anatase-phase TiO2 in which 2 Y and 1 Mo replace Ti atoms in a cell of 16 formula units (space group P1, lowest-energy configuration sampled, fully relaxed at zero pressure, a ≤ b in the parent anatase frame, single domain, strain held fixed, 0 K) was studied in r2SCAN+rVV10 with PBEsol's Born charges and ε∞ (remark: this method missed its lab check; the cell is polar, so this may be a frozen ferroelectric's response), where its lowest eigenvalue of ε(0) equals 22.4, its intermediate principal static relative permittivity equals 42.9 and its maximum static dielectric eigenvalue ε_max equals 47.2.
Within r2SCAN on HSE06 geometries, a scandium dopant on a silicon site neighboring a scandium dopant on a silicon site in 4H-SiC (4H polytype, charge -1, spin 1/2, on the quasi-cubic site of Si and the quasi-cubic site of Si, about C1 symmetry, nucleus: Sc with 4 C at 2.09 to 2.14 Å, part of the defect, 2.09 Å from the atom with the most spin) (remark: transition-metal guests' couplings missed their lab check) is found to have an isotropic component of the ⁴⁵Sc hyperfine interaction of 39.2 MHz and an anisotropic hyperfine constant b of ⁴⁵Sc (A∥ = a + 2b) of 28.5 MHz.
Within r2SCAN+rVV10, (Y, Al) co-substituted perovskite BaTiO3 (3 Y on Ba sites and 3 Al on Ti sites per 8 formula units) (one SQS supercell relaxed to zero stress, P1 symmetry) (remark: not checked against measurements) is found to have a ⟨Al–X⟩ bond length of 1.945 Å, a shortest Al bond length of 1.899 Å, an effective CN of Al atoms of 6, a max. Al displacement from ideal site of 0.06 Å and a max. O displacement from ideal site of 0.40 Å.
the ring-opening step cyclo[C(CH3)(O)CHCHCHCH]* -> CH3C(O)CHCHCHCH* on the Pt(111) surface was studied in r2SCAN+rVV10//rev-vdW-DF2 (remark: not checked against measurements), where its reaction energy for separately adsorbed reactants and products equals -0.32 eV.
polar orthorhombic (Pca21) HfO2 with Ba on 6.25% of the cation sites and compensating vacancies on 3.12% of the O sites (clamped to the polar phase's (001) plane at -2% biaxial strain, in its own lowest orientation, one quasi-random Hf30Ba2O62 cell) was studied in LDA (remark: not checked against measurements), where its pseudocubic lattice parameter, shortest axis equals 4.873 Å, its intermediate pseudocubic lattice constant equals 5.121 Å and its longest pseudocubic lattice parameter equals 5.245 Å.
Within PBEsol, the band of the in-plane vibration of H bonded to three Rh (the higher in wavenumber of 2 such; one mode per cell) at the reacting site after the step N2H4 → NHNH2* + H* (N2H4 dissociates at a bond to H) on clean (111) surface of rhodium (cell area 1.0 nm²) (remark: such values missed their lab check in r2SCAN+rVV10; the product may have lower forms) is found to have a harmonic frequency of 822 1/cm.
AlH3Br* → AlH3* + Br* over the clean Al-terminated D023-ZrAl3(110) surface was studied in harmonic transition-state theory on RPBE//rev-vdW-DF2, where its log10(k_f/s⁻¹) at 200 °C equals 11.3, its log10(k_f/s⁻¹) at 300 °C equals 11.5, its log10(k_f/s⁻¹) at 400 °C equals 11.7 and its base-10 logarithm of the per-site reverse rate constant in s⁻¹ at 300 °C and unit coverages equals 8.0.
Within r²SCAN, an interstitial Hf solute atom in hydrogen-containing amorphous silicon nitride (SiN:H, 20% H) (charge: 0, configurational average over supercells) (remark: the glass is a bond-switching model) is found to have a Bader atomic charge of Hf at the migration starting point of 2.32 e, a total magnetization at the starting point of the migration path of 0.0 Bohr magnetons, a nearest-neighbour distance of Hf in the initial state of migration of 1.91 Å and an E_strain of the glass (initial state of migration) of 9.06 eV.
A magnesium dopant on a hafnium site neighboring a copper interstitial in monoclinic HfO2 (charge +2, spin 1/2, about C1 symmetry, nucleus: Cu with 4 O at 1.81 to 1.84 Å, 1 Mg at 2.49 Å and 1 Hf at 2.65 Å, part of the defect, 3.57 Å from the atom with the most spin) was studied in PBEsol on HSE06 geometries (remark: transition-metal guests' couplings missed their lab check), where its isotropic hyperfine coupling constant a_iso for ⁶³Cu equals -11.0 MHz and its ⁶³Cu anisotropic hyperfine constant b (A∥ = a + 2b) equals 3.15 MHz.
Within r2SCAN+rVV10, an isolated (0001)-oriented La2O3 film with 4 cation layers, taken from the hexagonal P-3m1 structure (3 HF adsorbed per side per 53 Å², (2×2) surface unit cell, indices of the 3.9 × 3.9 × 6.1 Å bulk cell) (remark: not checked against measurements; the film left that phase as it relaxed, and what it became depends on the search; the phase may yet survive in DFT) is found to have an excess stress per surface in the direction of the 7.86 Å cell edge (positive values tensile) of -0.06 N/m, an excess stress per surface transverse to the 7.86 Å cell edge (positive values tensile) of -0.56 N/m and a per-face excess shear stress magnitude along the 7.86 Å cell vector of 0.00 N/m.
H at the coincidence interface of Mo(110) with two sheets of graphene (one solute atom per 1.12 nm², matched at 16:22 surface cells, rotated by 6.2°, graphene strained by -0.1% and -2.6%) was studied in rev-vdW-DF2 (remark: the same calculation in r2SCAN missed its lab check; an idealized interface, with no sites tried inside the graphene), where its Δ(2γ_int) per solute atom in the Rice-Wang model, solute on the Mo fracture surface (negative = embrittling) equals -0.34 eV.
oxygen interstitial in a-In2O3 (at a site where it rests at charge 0 as a peroxide ion, with O bonded to In at 2.20 Å, In at 2.49 Å, In at 2.58 Å, In at 2.65 Å, and O bonded to In at 2.21 Å, In at 2.27 Å, In at 2.31 Å) was studied in DD-PBE0 (remark: a learned potential made the glass; not checked against measurements, and a related check on crystals missed; a single hole may be bound too weakly; one site in one model; a lower form of another sort isn't counted), where its trap depth E_c − E_t (0/-) equals 0.16 eV, its trap depth E_c − E_t (-/2-) equals 1.43 eV, its trap level E_t − E_v (0/-) equals 2.37 eV and its trap level E_t − E_v (-/2-) equals 1.11 eV.
Within HISS, interstitial H near the interface of SiO2 on 4H-SiC(11-20) (2.2 Å into the amorphous SiO2 from interface 1, bonded to 1 O at charge +1, bonded to 1 O at charge -1, Fermi level at the VBM of 4H-SiC, against H2 molecules) (remark: one site in one model; the defect moves or rebonds away from this site; the H stays a proton, with its electrons on the stack's own atoms; not checked against measurements) is found to have a formation energy for a defect charge of 0 of -0.40 eV.
Within r2SCAN on r2SCAN+rVV10 geometries, intact adsorbed TaF5 on SiO2(101) (α-cristobalite, OSiMe3: 2.4 nm⁻², OH: 2.4 nm⁻²) (adsorbed at a surface density of 0.61 × 10¹⁴ per cm²) (remark: one of several forms of this termination) is found to have a vacuum level (VL) shift due to the adsorbate, referenced to the adsorbate-free surface of 0.38 eV.
An ordered monolayer of the alkyne C10H18 (R-C≡CH → RCC* + ½ H2, R = octyl) on (110) face of bare tantalum (4.35 molecules per square nanometre, with 1 in the computational cell) was studied in rev-vdW-DF2 (remark: this kind of calculation missed its lab check; such tilts were far too large), where its chain tilt with respect to the substrate normal equals 38 °.
A Ga atom (bonded to 4 O at 1.81 to 1.87 Å) in amorphous Ga-Zn oxide (Ga:Zn = 1:1) (defect-free, quenched sample 7) was studied in r2SCAN with semicore states (remark: such values missed their lab check; a learned potential made the glass), where its ⁷¹Ga quadrupole coupling C_Q (eQV_zz/h) equals 18.5 MHz.
A tantalum interstitial in zinc-blende GaAs (charge +1, spin 1, about C3v symmetry, nucleus: As with 4 Ga at 2.45 to 2.59 Å and 1 Ta at 2.89 Å, 2.89 Å from the atom with the most spin, mean of 3 alike) was studied in DD-PBE0 on HSE06 geometries (remark: the isotropic part lacks core polarization), where its A_iso(⁷⁵As) equals -13.0 MHz and its ⁷⁵As dipolar hyperfine coupling A_dip (A∥ = A_iso + 2A_dip) equals 7.38 MHz.
The etch step (*Ge)2(*GeH)Ge(NH2) + HCl(g) → (*Ge)2GeCl(NH2) + *GeH2 (HCl breaking the Ge-Ge dimer bond) on H/Ge(100)-(2×1) with H-Ge-Ge-H dimers (1.28 nm² surface cell) was studied in transition-state theory on RPBE//r2SCAN+rVV10 (remark: r2SCAN+rVV10 missed its lab check on barriers; a higher saddle may lie on the way; a proton is already shared or passed in the adsorbed state), where its decadic logarithm of the barrier-crossing rate constant in s⁻¹ from the adsorbed state at 25 °C equals -11.1 and its decadic logarithm of the barrier-crossing rate constant in s⁻¹ from the adsorbed state at 250 °C equals -0.6.
the reaction of SiH3N(CH3)2 with PH3 to form PH2SiH3 and HN(CH3)2 in the gas phase was studied in transition-state theory with Eckart tunneling on PW6B95-D3(BJ)//ωB97X-D3(BJ) (remark: the same calculation in ωB97M-V missed its lab check on rates), where its log₁₀[k_∞(100 °C)/(cm³ molec⁻¹ s⁻¹)] equals -32.6, its log₁₀[k_∞(200 °C)/(cm³ molec⁻¹ s⁻¹)] equals -28.6, its log₁₀[k_∞(300 °C)/(cm³ molec⁻¹ s⁻¹)] equals -26.0 and its log₁₀[k_∞(400 °C)/(cm³ molec⁻¹ s⁻¹)] equals -24.1.
Within HSE06-D3(BJ)//r2SCAN+rVV10, the reaction Fe(hfac)3* + 3 H* (on O) → Fe vacancy holding 3 H + Fe(hfac)3(g) at a top Fe atom (originally bonded to 5 O) on clean α-Fe2O3(01-12) (1.35 nm² surface cell) (remark: not checked against measurements; a state may be metastable; another spin state is close in energy; crowded by its periodic images) is found to have an energy to desorb the etch product of 3.04 eV.
A magnesium dopant on an aluminum site neighboring a sulfur dopant on a nitrogen site in wurtzite AlN (P6_3mc) (charge +1, spin 1/2, about Cs symmetry, nucleus: Mg with 4 N at 1.97 to 2.41 Å and 1 S at 2.35 Å, part of the defect, 2.12 Å from the atom with the most spin) was studied in DD-PBE0 on HSE06 geometries, where its magnesium-25 quadrupole coupling constant eQV_zz/h equals -19.2 MHz and its Voronoi spin population of the atom equals 0.028 electrons.
Within r²SCAN, an O atom (bonded to 1 In and 2 Ga; 3.60 Å from the defect) at interstitial H (charge -1; as a hydroxyl; nearest metals Ga at 2.3 Å, Ga at 2.5 Å, In at 2.5 Å, Ga at 2.9 Å and In at 3.0 Å) in amorphous ternary oxide containing indium and gallium in a mole ratio of 1 to 2 (remark: such values missed their lab check; a learned potential made the glass; metals trap two of the electrons, and in HSE06 such forms are almost never as stable as charge +1; includes a lasting rearrangement of the glass) is found to have a ¹⁷O NMR quadrupolar coupling parameter C_Q of 5.18 MHz and an electric field gradient asymmetry parameter of 0.18.
Within ωB97M-V//r2SCAN+rVV10, the reaction Ga(CH3)3(g) → Ga(CH3)2* + CH3* (dissociative adsorption; Ga(CH3)2 goes to the N atom and CH3 to the Ga atom) at two bonded surface atoms (bare Ga and bare N) on clean GaAs(110) (1.35 nm² cell) (remark: not checked against measurements; the adsorbed state is at another site) is found to have a binding energy before reaction (negative if bound) of -0.96 eV.
germanium-doped anatase TiO2 (I41/amd), 6.25% Ti-site substitution, 1.8×10²¹ cm⁻³ (regularly spaced neutral dopants, constrained to the pristine r2SCAN cell, no SO coupling) was studied in TASK on r2SCAN geometries (remark: the same calculation in HSE06 missed its lab check; other states lie between the host-like edges), where its theoretical doped-minus-undoped band gap difference using the host-like band edges equals 0.049 eV.
Within harmonic transition-state theory on optB88-vdW//rev-vdW-DF2, the reaction RhF6* → RhF5* + F* on Si-terminated MnP-type RhSi(011) (axes b < a < c) precovered with 7.6 Cl per nm² (1.58 nm² cell) (remark: the same calculation in rev-vdW-DF2 missed its lab check on clean surfaces' barriers; the layer rearranges into a higher form than its reference, and a lower one may exist; an adsorbed state may be short-lived; it may split as it lands; may be too fast, as any rise to the separated fragments isn't counted) is found to have a log10(k_f/s⁻¹) at 200 °C of 10.5, a log10(k_f/s⁻¹) at 300 °C of 10.9 and a log10(k_f/s⁻¹) at 400 °C of 11.2.
gallium on the hafnium site near the interface of a-HfO2 on a-InGa3Zn2O8 (1.9 Å into the amorphous HfO2 from interface 1, at a site bonded to 6 O, Fermi level at the VBM of amorphous InGa3Zn2O8, against α-Ga and hcp Hf) was studied in HISS (remark: one site in one model; a hybrid's energy for a metal is a doubtful reference; not checked against measurements), where its formation energy for a defect charge of 0 equals 7.42 eV and its formation energy for a defect charge of -1 equals 9.26 eV.
interstitial Ga in amorphous HfO2 (charge: +3, configurational average over supercells) was studied in r²SCAN (remark: not checked against measurements; a learned potential made the glass; may be too low, as a lower state was found; a lower path may be missing; a saddle is unconfirmed), where its barrier to diffuse 10 Å from its lowest-energy site equals 3.72 eV.
Within PBEsol on r2SCAN geometries, nickel diffusion via vacancies in RuTi (Pm-3m) (substitutional on the Ti site, paired with V_Ti) (remark: not checked against measurements) is found to have a solute–vacancy binding energy (positive = attractive) of -0.25 eV.
Within r²SCAN, a Ge dangling bond (backed by three Si) near the interface of SiO2 on relaxed Si0.75Ge0.25(001) (0.5 Å into the Si0.75Ge0.25 from interface 2, total charge 0, reaction: Ge• + HF → Ge-F + H) (remark: one path at one site in one model; the released atom ends up bonded, not free; the products have a lower arrangement; not checked against measurements) is found to have a reverse reaction barrier of 1.28 eV and an energy of reaction (final minus initial state) of -0.02 eV.
Within rev-vdW-DF2, solid C9H27Ge3P (SMILES [CH3][Ge]([CH3])([CH3])[P]([Ge]([CH3])([CH3])[CH3])[Ge]([CH3])([CH3])[CH3]) (molecular crystal, SG P21/c, 4 f.u./primitive cell, hypothetical packing modeled on the Si analog) (remark: this method missed its lab check on differences between like compounds; this functional's sublimation energies depend on the pseudopotentials) is found to have a heat of sublimation at 298 K of 88.5 kJ mol⁻¹.
A carbon dopant on an oxygen site in cubic Sc2O3 was studied in HSE06 (remark: an unsure finite-size correction; the host's gap may be too narrow), where its trap level E_t − E_v (6+/4+) equals 1.81 eV and its trap depth E_c − E_t (6+/4+) equals 3.90 eV.
Diffusion of interstitial chlorine in Ta2C (P-3m1) (Cl replacing C at rest, the C atom expelled, D along [001] (slowest direction)) was studied in PBEsol + harmonic transition-state theory on rescaled r2SCAN geometries and vibrations (remark: not checked against measurements; the lowest interstitial has a host atom off its site, which may take a high barrier to reach; in the undisturbed crystal it would dissolve less, bind to vacancies more strongly and perhaps move faster; one saddle of the network is mostly a move of host atoms, with an assumed prefactor; one hop wasn't confirmed by a DFT saddle, so a barrier may be higher; most of the impurity would be trapped at vacancies, so a measured diffusivity would be lower; reaching this path from the most stable site may cost more), where its log10 of the diffusion coefficient in m²/s at 100 °C equals -58.6, its log10 of the diffusion coefficient in m²/s at 400 °C equals -35.6, its log10 of the diffusion coefficient in m²/s at 800 °C equals -25.0, its effective activation energy of diffusivity, −k_B d(ln D)/d(1/T), at 400 °C equals 3.82 eV and its log10 of the diffusion pre-exponential factor D_0 (m²/s) at 400 °C equals -7.0.